Calculated properties

formula & space group & case & method & remark & surface energy [J/m²] \\
\hline
Ti3C2N & Immm & (010) surface, 4.3 Å film & HSE06 & doubtful: it includes the strain energy of another functional's geometry & 1.85 \\
SnGeBi$_{2}$Se$_{5}$ & Cm & (010) surface plane, 11.6 Å thick layer & r²SCAN & - & 0.13 \\
Na$_{3}$Tl$_{2}$Br$_{5}$ & C2/m & (100) surface plane, 12.6 Å thick layer & PBEsol & - & 0.22 \\
CsZnInP$_{2}$ & C2/m & (010) surface plane, 8.3 Å thick layer & HISS & doubtful: it includes the strain energy of another functional's geometry & 0.51 \\
Pd$_{3}$In & Pm$\bar{3}$m & (311) surface plane, 3.6 Å thick layer & PET-OMat-S (machine-learned potential) & - & 1.33 \\
PtSeTe & P2$_{1}$/m & (010) surface plane, 9.8 Å thick layer & HSE06 & doubtful: it includes the strain energy of another functional's geometry & 0.90 \\
HfTiAuCu & P4mm & (110) surface plane, 4.6 Å thick layer & MACE-MPA-0 (machine-learned potential) & - & 1.41 \\
ZrNiGa & P$\bar{6}$2m & (10$\bar{1}$0) surface plane, 11.8 Å thick layer & HSE06 & doubtful: it includes the strain energy of another functional's geometry & 2.29 \\
CsCeS$_{2}$ & R$\bar{3}$m & (11$\bar{2}$0) surface plane, 4.2 Å thick layer & vdW-DF-cx+SOC & doubtful: it includes the strain energy of another functional's geometry & 0.59 \\
Cu$_{2}$SnTe$_{3}$ & Imm2 & (100) surface plane, 4.3 Å thick layer & r²SCAN & - & 0.31 \\
Au$_{2}$Cu$_{2}$Sn & P4/mbm & (100) surface plane, 10.4 Å thick layer & PET-OMat-S (machine-learned potential) & - & 0.90 \\
ZrNi2Si2 & P4/nmm & (100) surface, 7.6 Å film & PBEsol & - & 2.16 \\
Ta3W2Mo2 & P-1 & (001) surface, 11.9 Å film & PBEsol & - & 3.54 \\
CdZn$_{2}$O$_{3}$ & Cc & (010) surface plane, 5.0 Å thick layer & HSE06 & - & 0.93 \\
K$_{2}$HfH$_{6}$ & P$\bar{6}$2m & (10$\bar{1}$0) surface plane, 21.7 Å thick layer & PET-OMAD-S (machine-learned potential) & - & 0.43 \\
Ni$_{3}$AuZn$_{2}$ & P4/mmm & (101) surface plane, 8.0 Å thick layer & PBEsol & - & 1.88 \\
Ga$_{2}$PBi & I$\bar{4}$2d & (110) surface plane, 10.4 Å thick layer & r²SCAN & - & 0.57 \\
YSc$_{4}$N$_{5}$ & C2/m & (100) surface plane, 18.6 Å thick layer & r²SCAN & - & 3.14 \\
SrRh$_{2}$As$_{2}$ & P2$_{1}$/c & (001) surface plane, 16.7 Å thick layer & PBEsol & - & 1.04 \\
B2 VRu & Pm-3m & (110) surface, 6.3 Å film & r²SCAN+SOC & - & 2.49 \\
LaYBi$_{2}$ & R$\bar{3}$m & (11$\bar{2}$0) surface plane, 9.1 Å thick layer & r²SCAN & - & 0.95 \\
TaSn$_{2}$ & P6$_{4}$22 & (0001) surface plane, 7.4 Å thick layer & HSE06 & doubtful: it includes the strain energy of another functional's geometry & 1.46 \\
Sc$_{2}$ZnAl$_{3}$ & P6$_{3}$/mmc & (10$\bar{1}$0) surface plane, 13.8 Å thick layer & HSE06 & doubtful: it includes the strain energy of another functional's geometry & 1.40 \\
YTi$_{2}$Ir$_{2}$ & I4/mmm & (100) surface plane, 8.4 Å thick layer & PBEsol & - & 1.94 \\